crystal & symmetry & case & functional & remark & result \\
\hline
polar orthorhombic (Pca21) Hf0.5Zr0.5O2 with La on 6.25% of the cation sites and compensating vacancies on 1.56% of the O sites & - & (001) film at +2% biaxial strain, one quasi-random Hf15Zr15La2O63 cell, lowest unconstrained path found for polarization reversal in 32 formula units & r2SCAN+rVV10 & - & VTS per cation 35.39 Å^3; calculated band gap (at the transition state) 3.93 eV \\
monoclinic hafnium(IV) oxide & - & vacancy on the O sublattice, on the O site with 3 Hf neighbours at a mean 2.08 Å, net spin 0 μB at charge +2 and 1 μB at charge +1 & DFT-HSE06 & such energies were too low in their lab check & vertical emission energy for radiative capture of an electron by the defect in charge state +2 0.81 eV; vertical electron photoionization energy of the defect in charge state +1 3.34 eV \\
4H-carborundum & P63mc & Mo atom occupying a C lattice site, 4H polytype, hexagonal (h) C site, charge +2, Mo relaxed off the site, like an interstitial beside a vacancy, no free-carrier scattering, averaged over directions & PBEsol (partly with r2SCAN force constants) + T-matrix and Boltzmann transport & the same calculation in r2SCAN missed its lab check on dopants that give free carriers; the defect's scattering is probably a little low; from a small supercell, whose images affect the defect strongly & lattice heat conductivity for 1 × 10¹⁷ defects per cubic centimetre at 300 K 422 W/(m K); lattice thermal conductivity at 300 K for a defect concentration of 1 × 10¹⁸ cm⁻³ 397 W/(m K); phonon contribution to the thermal conductivity at 300 K with 1 × 10¹⁹ defects per cm³ 275 W/(m K); phonon thermal conductivity at 300 K and a defect density of 1 × 10²⁰ cm⁻³ 112 W/(m K) \\
amorphous Al2O3 layer on beta-Ga2O3(-201) & - & Ga atom (bonded to 6 O at 1.94 to 2.08 Å; 7.0 Å into the β-Ga2O3 from the interface) in a stack & DFT-HSE06 & one small model of the interface; the glass has partly ordered & ground-state IAO charge of Ga 1.12 e \\